PBEsol ΔSCF on r²SCAN+rVV10 geometries predicts that an F atom (bonded to Nb; accepting an H bond from O; one of 5 alike) of intact adsorbed NbF5 on hydroxylated α-Al2O3(0001), with 15.3 bridging OH per nm² (coverage 0.73 per nm²) (remark: not checked against measurements; a bond of the surface opens; less sure, as electrons probably drifted into a level that the hole pulls down) has an E<sub>B</sub>(F 1s) − E<sub>B</sub>(F 1s of gaseous NbF<sub>5</sub>, site bonded to Nb at 1.84 Å) of -3.22 eV. PBEsol ΔSCF on r²SCAN+rVV10 geometries predicts that an F atom (bonded to Xe, and to Hf of the surface) of intact adsorbed XeF2 on hydroxylated monoclinic HfO2(-111), with 2.3 terminal OH and 2.3 bridging OH per nm² (coverage 0.76 per nm²) (remark: not checked against measurements; at best metastable, as a reacted form is lower; less sure, as electrons probably drifted into a level that the hole pulls down) has a F 1s BE shift (reference: F attached to Xe in XeF<sub>2</sub> vapor) of -0.89 eV. HSE06 ΔSCF on r²SCAN+rVV10 geometries gives an F atom (in CF2; bonded to C; one of 2 alike) of reacted CF2 (inserted into a surface Si-O bond) on amorphous SiO<sub>2</sub> surface with OH at an areal density of 4.1 nm⁻² (coverage 0.69 per nm²) (remark: not checked against measurements; one small patch, and a learned potential made the glass; the surface is metastable, as it has a lower form; other products may be lower) a F 1s BE shift (reference: F attached to C in CF<sub>2</sub> vapor) of -3.14 eV. RPBE ΔSCF on r²SCAN+rVV10 geometries gives an F atom (in C4F5; bonded to C, and to Ru of the surface) of reacted hexafluorobutadiene (split into F (on Ru) and C4F5 (on O and Ru)) on (2×2)-O_hcp/Ru(0001) at θ_O = 0.25 (coverage 0.99 per nm²) (remark: not checked against measurements; other products may be lower) a shift in fluorine 1s binding energy, referred to the vacuum level by adding the adsorbate-free surface's work function, from that of C-bonded F lying 1.31 Å from its heavy neighbor in C<sub>4</sub>F<sub>6</sub> vapor of -4.19 eV. r²SCAN ΔSCF on r²SCAN+rVV10 geometries gives an F atom (bonded to Ir of the surface; one of 2 alike) of reacted F2 (split into 2 × F (on Ir)) on Ir(111), with a quarter layer of O in fcc hollows (2×2) (coverage 0.98 per nm²) (remark: not checked against measurements; other products may be lower) a F 1s XPS chemical shift referenced to F bonded to F in gas-phase F<sub>2</sub>, with the work function of the surface without adsorbate added of -9.26 eV, an initial-state term of ΔE<sub>B</sub>(F 1s) relative to F bonded to F in gaseous F<sub>2</sub> (adsorbate-free work function φ added to the surface E<sub>B</sub>) of -4.10 eV and a screening contribution to the F 1s binding energy shift vs. F bonded to F in gaseous F<sub>2</sub> (adsorbate-free surface work function added) of -5.16 eV. RPBE ΔSCF on r²SCAN+rVV10 geometries predicts that an F atom (bonded to 3 Mo of the surface) of reacted SiF4 (split into F3Si (on Mo) and F (on Mo)) on clean Mo(110) (coverage 0.89 per nm²) (remark: not checked against measurements; other products may be lower) has a F 1s CLS vs. Si-bonded F in gas-phase SiF<sub>4</sub> (WF of the adsorbate-free surface added) of -5.30 eV. r²SCAN ΔSCF on r²SCAN+rVV10 geometries gives an F atom (in FN; bonded to N) of reacted NF3 (split into FN (on Si) and 2 × F (on Si)) on Si(100)-(2×1), with one H on each dimer atom (coverage 0.85 per nm²) (remark: not checked against measurements; other products may be lower; less sure, as electrons probably drifted into a level that the hole pulls down) a F 1s BE shift (reference: F attached to N in NF<sub>3</sub> vapor) of -5.08 eV and a screening contribution to the F 1s binding energy shift with respect to F bound to N in gaseous NF<sub>3</sub> of -3.55 eV. PBEsol ΔSCF on r²SCAN+rVV10 geometries gives an F atom (bonded to Si of the surface) of reacted F2 (split into F (on N) and F (on Si)) on β-Si3N4(0001) with 6.0 F and 6.0 NH per nm² (coverage 0.67 per nm²) (remark: not checked against measurements; other products may be lower) a ΔBE(F 1s) vs. F bonded to F in F<sub>2</sub>(g) of -5.48 eV.